First-principles data

DFT (r2SCAN) run on tetragonal Ti2Sb (space group No. 129) finished: shortest Ti–Sb bond length = 2.80 Å, minimum Ti–Ti interatomic distance = 2.80 Å
r2SCAN+rVV10 run on triclinic C17H13AgClN3S (space group No. 2) finished: electric field gradient Vzz at Cl = 8.43 ×10²¹ V/m², quadrupole asymmetry parameter for chlorine = 0.42, magnitude of the Cl quadrupole coupling constant = 16.6 MHz, highest ν_NQR(Cl) = 8.56 MHz
DFT (r2SCAN) run on tetragonal Ti4CrPd3 (space group No. 123) finished: real part ε1 of the complex permittivity for 633 nm light = -3.1, optical dielectric constant (imaginary part, 633 nm) = 18
r2SCAN+U run on orthorhombic LaCrO3 (space group No. 62) finished: effective electron mass in the b direction = 0.74 mₑ, conduction-band effective mass along c = 1.3 mₑ, effective electron mass in the a direction = 1.4 mₑ
r2SCAN+rVV10 run on orthorhombic Sr2AlSnSe5 (space group No. 36) finished: Al 3p orbital occupancy per atom = 1.7, Sn 5s orbital occupancy per atom = 1.6, centre of gravity of the occupied Sn 5s states with respect to the Fermi energy = -6.36 eV, Sn 5p orbital occupancy per atom = 1.9, Se 4p orbital occupancy per atom = 4.9, centre of gravity of the occupied Se 4p states with respect to the Fermi energy = -2.78 eV
r2SCAN+rVV10 run on Cs2Ho2HfTe6 (space group C2/m) finished: effective electron mass in the b direction = 0.31 mₑ, me* (⊥ bc) = 0.69 mₑ, conduction-band effective mass along c = 1.6 mₑ
DFT (r2SCAN) run on tetragonal MgNiRh2 (space group No. 123) finished: 11 component of the elastic stiffness tensor in Voigt notation = 296 GPa, 12 component of the elastic stiffness tensor in Voigt notation = 71.7 GPa, 13 component of the elastic stiffness tensor in Voigt notation = 157 GPa, 33 component of the elastic stiffness tensor in Voigt notation = 210 GPa, 44 component of the elastic stiffness tensor in Voigt notation = 120 GPa, 66 component of the elastic stiffness tensor in Voigt notation = 49.3 GPa
DFT (r2SCAN) run on monoclinic Mn4CoNi3Ge4 (space group No. 6) finished: 11 component of the elastic stiffness tensor in Voigt notation = 170 GPa, 12 component of the elastic stiffness tensor in Voigt notation = 81.5 GPa, 13 component of the elastic stiffness tensor in Voigt notation = 81.8 GPa, 22 component of the elastic stiffness tensor in Voigt notation = 154 GPa, 23 component of the elastic stiffness tensor in Voigt notation = 97.6 GPa, 33 component of the elastic stiffness tensor in Voigt notation = 234 GPa
r2SCAN+rVV10 run on tetragonal Ag4AuTe5 (space group No. 87) finished: reflectance dip wavelength = 490 nm, minimum reflectance of the dip = 12 %
DFT (r2SCAN) run on orthorhombic Sc2HfNi4Si4 (space group No. 71) finished: unscreened plasma energy of the conduction electrons = 2.85 eV, smallest principal Drude plasma energy ħω_p = 2.29 eV, lowest bulk plasmon energy = 18.11 eV, solar absorptance of an opaque sample = 48 %, visible light transmittance of a 10 nm film = 24 %, hyperbolic bandwidth = 0.00 eV
r2SCAN+rVV10 run on monoclinic Na2Sr3Cl8 (space group No. 12) finished: effective hole mass mh parallel to [101] = 1.9 mₑ, hole effective mass along the b axis = 10 mₑ, mh* (24° from c) = 14 mₑ
r2SCAN+SOC run on cubic Ca6HfS8 (space group No. 225) finished: r2SCAN+SOC band gap = 2.61 eV